DFT results

transition-state theory on HSE06-D3(BJ)//r2SCAN+rVV10 with a CCSD(T) cluster correction gives the reaction O-H* + SiH2I2 → O-SiHI2* + H2 (first ligand exchange) on (101)-oriented alpha-cristobalite SiO2 with a silanol number of 4.9 OH/nm2 (all single silanols) (1.63 nm² cell) (remark: r2SCAN+rVV10 missed its lab check on barriers) a log10 of the first-order rate constant in s⁻¹ for barrier crossing from the adsorbed state at 300 °C of -2.5 and a log10 of the first-order rate constant in s⁻¹ for barrier crossing from the adsorbed state at 400 °C of -0.4.
transition-state theory on HSE06-D3(BJ)//r2SCAN+rVV10 gives the reaction Si2H6(g) → Si2H5* + H* (dissociative adsorption; Si2H5 goes to the Ge atom and H to the Si atom) at neighbouring atoms of two dimers in one row (bare Si and bare Ge) on 2×1-reconstructed clean Si(001) (2.36 nm² cell) (remark: r2SCAN+rVV10 missed its lab check on barriers; a state with two lone dangling bonds may have a lower, spin-polarized form) a log₁₀ of the first-order rate constant for reaction from the adsorbed state, in s⁻¹, at 800 °C of 10.0 and a log₁₀ of the first-order rate constant for reaction from the adsorbed state, in s⁻¹, at 1000 °C of 10.4.
transition-state theory on HSE06-D3(BJ)//r2SCAN+rVV10 gives the reaction Sc (adatom) + Al (top layer) → Sc (top layer) + Al (adatom) (an adatom's exchange into the top layer) on bare AlN(10-10) surface (1.23 nm² cell) (remark: not checked against measurements) a log10(k/s⁻¹) at 1100 °C of 7.6, a log10(k/s⁻¹) at 1350 °C of 8.5 and a log10(k/s⁻¹) at 1600 °C of 9.1.
transition-state theory on HSE06-D3(BJ)//r2SCAN+rVV10 gives the reaction AsH2* + H* → AsH* + H2(g) (elimination from an adsorbed fragment; the group's H leaves with the other site's H, and its As atom bonds to that site) at the two atoms of one dimer (Si-AsH2 and Si-H) on otherwise H-covered Si(001)-2×1 (2.36 nm² cell) (remark: not checked against measurements; a structure isn't fully relaxed) a log10(k/s⁻¹) at 400 °C of -3.9, a log10(k/s⁻¹) at 600 °C of 0.4, a log10(k/s⁻¹) at 800 °C of 3.2 and a log10(k/s⁻¹) at 1000 °C of 5.0.